DFT results

- Zr2Ni2GeSb [I-42d]: r2SCAN meta-GGA volume 17.9 Å³ per atom
- CdIn4P4S [R3m], +2% biaxial strain in the (0001) plane: GGA-PBEsol directionally averaged hole effective mass (harmonic mean) 0.117 m0, strain energy per atom 7.874 meV/atom, mean biaxial stress (tension positive) 2.485 GPa
- FeCo8 [I4/mmm], -0.8% uniaxial strain along [100]: GGA-PBEsol DOS near EF (about ±0.2 eV) 1.053 states/eV per atom, near-EF spin polarization -69.06 %, highest spin moment of any atom 2.534 μ_B, strain energy per atom 0.647 meV/atom, uniaxial stress (+ tensile, − compressive) -2.369 GPa
- Al4N5Sc [Immm, orthorhombic], -3.6% equibiaxial strain in (001), other strain components zero: GGA-PBEsol CBM effective mass 0.44 m0
- Ag4Cu4Ir [I4/mmm, tetragonal]: HSE06 hybrid DFT DOS near EF (about ±0.2 eV) 0.263 states/eV per atom
- Ag2GaMnSe4 [C2, monoclinic]: GGA-PBEsol DOS near EF (about ±0.4 eV) 0.305 states/eV per atom, near-EF spin polarization 93.19 %, highest spin moment of any atom 3.760 μ_B
- CdZn6Se7 [R3m], +0.75% biaxial strain in the (0001) plane: HSE06 hybrid DFT length of lattice vector a 4.100 Å, c-axis lattice parameter 69.77 Å, crystal density 5.185 g/cm3, mean nearest-neighbour distance 2.479 Å, distance from selenium to the closest atom in its first coordination shell 2.462 Å, maximum first-shell bond length around selenium 2.647 Å
- AsRuS [P21, monoclinic]: PET-OMat-S (machine-learned potential) lowest q = 0 optical phonon frequency ν_opt (minus sign if imaginary) 131.2 cm^-1